First-principles data

Task: estimate the AM05 result for MnV₃Cr₃Ru (Pmmm) (remark: doubtful: it includes the strain energy of another functional's geometry).
Answer: excess enthalpy over a mechanical mixture of Pmmm V₄Cr₃Ru and Pmmm Mn₄Cr₃Ru -36.89 meV/atom